DFT results

According to HSE06 hybrid DFT, orthorhombic BaMgS$_2$ (Cmcm, #63) has a calculated band gap of 3.3 eV.
According to HSE06+D3(BJ), trigonal WTiS$_3$Te (P3m1, #156) has a calculated band gap of 0.0 eV.
According to GW (G0W0@HSE06), CuAu-ordered CuAlSe$_2$ (-1.6% uniaxial strain along [110]) (remark: doubtful: the cell may not be fully relaxed) has a calculated band gap of 2.4 eV. Experimentally, unstrained CuAlSe2 (chalcopyrite, I-42d) has a band gap of 2.7 eV (direct).
According to SCAN, trigonal ordered AlAs$_{0.5}$Sb$_{0.5}$ (P3m1, #156) (at 2 GPa) has a calculated band gap of 0.8 eV.
At the HSEsol level, rhombohedral Mg$_4$Au$_2$In (R$\bar{3}$m, #166) shows a calculated band gap of 0.0 eV.
According to r2SCAN meta-GGA, ferroelectric NaNO$_2$ (at 5 GPa) has a calculated band gap of 2.6 eV. As measured, NaNO2 (Imm2) at ambient pressure has an optical gap of 3.14 eV (single crystal, 298 K, approximate, optical absorption edge).
At the BEEF-vdW level, monoclinic InSbSeTe$_2$ (C2/m, #12) (+3% uniaxial strain along [010], other dimensions held) shows a calculated band gap of 0.3 eV.
According to RS-DDH, SrAg6F8 (R-3) (-3% uniaxial strain along [1-100]) has a calculated band gap of 3.2 eV.